Q: What does r2SCAN+rVV10 on rescaled rev-vdW-DF2 geometries give for outward hopping of atomic N at the Mo(111) facet (N_sub → N_ads between lowest-energy sites, starting depth ≤ 2.15 Å, weakest-bound of 5 adatoms per cell (9.7 nm⁻²), the rest coadsorbed) (remark: not checked against measurements; the layer reconstructs the surface, and other reconstructions may be lower; metastable, as a structure with one of the layer's atoms under the surface lies lower; a whole plane shifted sideways, so it may depend on the slab's size; the saddle leads to a state with another adatom moved)?
A: The E_a (overall, without ZPE) is 1.28 eV.